gaseous NO, 10 Pa in 100 Pa of N2; unimolecular rate theory on r2SCAN-D4//PBE0-D3(BJ) (remark: the same calculation in ωB97M-V missed its lab check on main-group rates); lg(k_upper / s⁻¹) at 100 °C, one-step unimolecular decomposition, sum over channels: -80.2; lg(k_upper / s⁻¹) at 200 °C, one-step unimolecular decomposition, sum over channels: -61.8; lg(k_upper / s⁻¹) at 300 °C, one-step unimolecular decomposition, sum over channels: -49.8; lg(k_upper / s⁻¹) at 400 °C, one-step unimolecular decomposition, sum over channels: -41.4